Q: What does r2SCAN+U give for O5 U1 V1 (Pbcm) (at 600 kelvin)?
A: The κL along a in a single 100 nm grain is 4.1 W m-1 K-1, the b-axis κph within one 100 nm crystallite is 1.7 W m-1 K-1 and the intragrain lattice thermal conductivity along c for a grain size of 100 nm is 3.2 W m-1 K-1.

Q: What does r2SCAN give for Mg3 Nb2 O8 (C2/m) (at 600 kelvin)?
A: The κL along a in a single 100 nm grain is 4.0 W m-1 K-1, the b-axis κph within one 100 nm crystallite is 4.2 W m-1 K-1 and the intragrain lattice thermal conductivity along c for a grain size of 100 nm is 4.2 W m-1 K-1.

Task: estimate the r2SCAN+U result for Cr1 Cu1 O2 (P63/mmc) (at 600 kelvin).
Answer: κL along a in a single 100 nm grain 14 W m-1 K-1, b-axis κph within one 100 nm crystallite 14 W m-1 K-1 and intragrain lattice thermal conductivity along c for a grain size of 100 nm 19 W m-1 K-1

Task: estimate the r2SCAN+rVV10 result for Nd1 S6 Yb3 (P21/m) (at 300 kelvin) (remark: metallic, and in good metals electrons carry most of the heat; the lattice part leaves out scattering by electrons, so may be too high).
Answer: κL along a in a single 100 nm grain 2.0 W m-1 K-1, b-axis κph within one 100 nm crystallite 3.5 W m-1 K-1 and intragrain lattice thermal conductivity along c for a grain size of 100 nm 1.4 W m-1 K-1

Task: estimate the r2SCAN result for O10 Te2 V2 Zn1 (P-1) (at 600 kelvin).
Answer: κL along a in a single 100 nm grain 1.4 W m-1 K-1, b-axis κph within one 100 nm crystallite 2.1 W m-1 K-1 and intragrain lattice thermal conductivity along c for a grain size of 100 nm 1.6 W m-1 K-1

Task: estimate the r2SCAN+rVV10 result for As2 K2 S6 Sn1 (P-3) (at 600 kelvin).
Answer: κL along a in a single 100 nm grain 0.97 W m-1 K-1, b-axis κph within one 100 nm crystallite 0.97 W m-1 K-1 and intragrain lattice thermal conductivity along c for a grain size of 100 nm 0.42 W m-1 K-1

Q: What does r2SCAN+U give for Ni1 O6 Sr1 Te1 (P312) (at 300 kelvin)?
A: The κL along a in a single 100 nm grain is 8.6 W m-1 K-1, the b-axis κph within one 100 nm crystallite is 8.6 W m-1 K-1 and the intragrain lattice thermal conductivity along c for a grain size of 100 nm is 3.9 W m-1 K-1.

Task: estimate the r2SCAN+rVV10 result for Ba5 Sr1 Te6 (C2/m) (at 300 kelvin).
Answer: κL along a in a single 100 nm grain 4.2 W m-1 K-1, b-axis κph within one 100 nm crystallite 3.7 W m-1 K-1 and intragrain lattice thermal conductivity along c for a grain size of 100 nm 4.2 W m-1 K-1

Task: estimate the r2SCAN+U result for FePO4·H2O (C2/c) (at 300 K).
Answer: κL along a in a single 100 nm grain 5.2 W m-1 K-1, b-axis κph within one 100 nm crystallite 4.7 W m-1 K-1 and intragrain lattice thermal conductivity along c for a grain size of 100 nm 4.2 W m-1 K-1

Task: estimate the r2SCAN result for Al1 B1 Ba1 F2 O3 (P-62c) (at 300 kelvin).
Answer: κL along a in a single 100 nm grain 2.7 W m-1 K-1, b-axis κph within one 100 nm crystallite 2.7 W m-1 K-1 and intragrain lattice thermal conductivity along c for a grain size of 100 nm 2.0 W m-1 K-1

Q: What does r2SCAN+U give for MgMn2WO6 (P21/c) (at 300 K)?
A: The κL along a in a single 100 nm grain is 1.9 W m-1 K-1, the b-axis κph within one 100 nm crystallite is 2.0 W m-1 K-1 and the intragrain lattice thermal conductivity along c for a grain size of 100 nm is 2.2 W m-1 K-1.

Q: What does r2SCAN give for La3AgSiS7 (P63) (at 600 K)?
A: The κL along a in a single 100 nm grain is 0.74 W m-1 K-1, the b-axis κph within one 100 nm crystallite is 0.74 W m-1 K-1 and the intragrain lattice thermal conductivity along c for a grain size of 100 nm is 1.6 W m-1 K-1.

Task: estimate the r2SCAN+rVV10 result for Cd1 Cu2 Se2 Sn1 Te2 (Fmm2) (at 300 kelvin).
Answer: κL along a in a single 100 nm grain 2.4 W m-1 K-1, b-axis κph within one 100 nm crystallite 2.2 W m-1 K-1 and intragrain lattice thermal conductivity along c for a grain size of 100 nm 1.5 W m-1 K-1

Q: What does r2SCAN give for O6 Pt1 Ru1 Sr2 (C2/m) (at 600 kelvin)?
A: The κL along a in a single 100 nm grain is 1.5 W m-1 K-1, the b-axis κph within one 100 nm crystallite is 2.3 W m-1 K-1 and the intragrain lattice thermal conductivity along c for a grain size of 100 nm is 2.6 W m-1 K-1.

Q: What does r2SCAN give for SrSiN2 (P21/c) (at 300 K)?
A: The κL along a in a single 100 nm grain is 2.7 W m-1 K-1, the b-axis κph within one 100 nm crystallite is 3.8 W m-1 K-1 and the intragrain lattice thermal conductivity along c for a grain size of 100 nm is 4.7 W m-1 K-1.

Q: What does r2SCAN give for O8 Sn3 Zn2 (C2/m) (at 300 kelvin)?
A: The κL along a in a single 100 nm grain is 4.8 W m-1 K-1, the b-axis κph within one 100 nm crystallite is 9.6 W m-1 K-1 and the intragrain lattice thermal conductivity along c for a grain size of 100 nm is 10 W m-1 K-1.

Task: estimate the r2SCAN result for Bi6 O12 Se1 (R-3) (at 300 kelvin).
Answer: κL along a in a single 100 nm grain 1.1 W m-1 K-1, b-axis κph within one 100 nm crystallite 1.1 W m-1 K-1 and intragrain lattice thermal conductivity along c for a grain size of 100 nm 2.0 W m-1 K-1

Task: estimate the r2SCAN result for Lu6 O12 Ru1 (R-3) (at 600 kelvin) (remark: metallic, and in good metals electrons carry most of the heat; the lattice part leaves out scattering by electrons, so may be too high).
Answer: κL along a in a single 100 nm grain 1.4 W m-1 K-1, b-axis κph within one 100 nm crystallite 1.4 W m-1 K-1 and intragrain lattice thermal conductivity along c for a grain size of 100 nm 1.6 W m-1 K-1

Task: estimate the r2SCAN result for Na3MoO3F3 (R3) (at 300 K).
Answer: κL along a in a single 100 nm grain 1.9 W m-1 K-1, b-axis κph within one 100 nm crystallite 1.9 W m-1 K-1 and intragrain lattice thermal conductivity along c for a grain size of 100 nm 1.5 W m-1 K-1

Q: What does r2SCAN+U give for Mn2 O5 Sr2 (Pbam) (at 300 kelvin)?
A: The κL along a in a single 100 nm grain is 3.5 W m-1 K-1, the b-axis κph within one 100 nm crystallite is 3.0 W m-1 K-1 and the intragrain lattice thermal conductivity along c for a grain size of 100 nm is 5.1 W m-1 K-1.

Q: What does r2SCAN give for K1 S8 V5 (Cm) (at 300 kelvin)?
A: The κL along a in a single 100 nm grain is 1.7 W m-1 K-1, the b-axis κph within one 100 nm crystallite is 5.0 W m-1 K-1 and the intragrain lattice thermal conductivity along c for a grain size of 100 nm is 1.6 W m-1 K-1.

Task: estimate the r2SCAN result for Mn1 S2 Se2 V2 (C2/m) (at 300 kelvin).
Answer: κL along a in a single 100 nm grain 2.1 W m-1 K-1, b-axis κph within one 100 nm crystallite 4.0 W m-1 K-1 and intragrain lattice thermal conductivity along c for a grain size of 100 nm 2.9 W m-1 K-1

Q: What does r2SCAN give for F1 Mn1 P1 Sr1 (P4/nmm) (at 300 kelvin)?
A: The κL along a in a single 100 nm grain is 6.7 W m-1 K-1, the b-axis κph within one 100 nm crystallite is 6.7 W m-1 K-1 and the intragrain lattice thermal conductivity along c for a grain size of 100 nm is 2.7 W m-1 K-1.

Task: estimate the r2SCAN+rVV10 result for Sc4Te5S (C2/m) (at 300 K) (remark: metallic, and in good metals electrons carry most of the heat; the lattice part leaves out scattering by electrons, so may be too high).
Answer: κL along a in a single 100 nm grain 1.3 W m-1 K-1, b-axis κph within one 100 nm crystallite 2.7 W m-1 K-1 and intragrain lattice thermal conductivity along c for a grain size of 100 nm 1.0 W m-1 K-1

Task: estimate the r2SCAN+U result for Cr1 In1 O6 Sr3 (R-3c) (at 300 kelvin).
Answer: κL along a in a single 100 nm grain 3.2 W m-1 K-1, b-axis κph within one 100 nm crystallite 3.2 W m-1 K-1 and intragrain lattice thermal conductivity along c for a grain size of 100 nm 5.5 W m-1 K-1

Q: What does r2SCAN give for Al2 Mg1 S6 Te1 (C2/c) (at 600 kelvin)?
A: The κL along a in a single 100 nm grain is 1.1 W m-1 K-1, the b-axis κph within one 100 nm crystallite is 0.96 W m-1 K-1 and the intragrain lattice thermal conductivity along c for a grain size of 100 nm is 1.6 W m-1 K-1.

Task: estimate the r2SCAN result for BaPd2O3 (I41/amd) (at 300 K).
Answer: κL along a in a single 100 nm grain 3.0 W m-1 K-1, b-axis κph within one 100 nm crystallite 3.0 W m-1 K-1 and intragrain lattice thermal conductivity along c for a grain size of 100 nm 2.1 W m-1 K-1

Task: estimate the r2SCAN result for N7 P3 Sc2 (P-421m) (at 300 kelvin).
Answer: κL along a in a single 100 nm grain 5.5 W m-1 K-1, b-axis κph within one 100 nm crystallite 5.5 W m-1 K-1 and intragrain lattice thermal conductivity along c for a grain size of 100 nm 5.2 W m-1 K-1

Q: What does r2SCAN+rVV10 give for Se2 Sm1 Tl1 (R-3m) (at 300 kelvin)?
A: The κL along a in a single 100 nm grain is 1.4 W m-1 K-1, the b-axis κph within one 100 nm crystallite is 1.4 W m-1 K-1 and the intragrain lattice thermal conductivity along c for a grain size of 100 nm is 0.80 W m-1 K-1.

Q: What does r2SCAN+rVV10 give for Cd1 S1 (Pmmn) (at 300 kelvin)?
A: The κL along a in a single 100 nm grain is 2.3 W m-1 K-1, the b-axis κph within one 100 nm crystallite is 1.4 W m-1 K-1 and the intragrain lattice thermal conductivity along c for a grain size of 100 nm is 0.93 W m-1 K-1.

Task: estimate the r2SCAN+rVV10 result for Na1 Se2 Tb1 (R-3m) (at 600 kelvin).
Answer: κL along a in a single 100 nm grain 2.0 W m-1 K-1, b-axis κph within one 100 nm crystallite 2.0 W m-1 K-1 and intragrain lattice thermal conductivity along c for a grain size of 100 nm 0.68 W m-1 K-1

Task: estimate the r2SCAN result for β-ZrMo2O8 (at 600 kelvin).
Answer: κL along a in a single 100 nm grain 1.5 W m-1 K-1, b-axis κph within one 100 nm crystallite 1.3 W m-1 K-1 and intragrain lattice thermal conductivity along c for a grain size of 100 nm 1.5 W m-1 K-1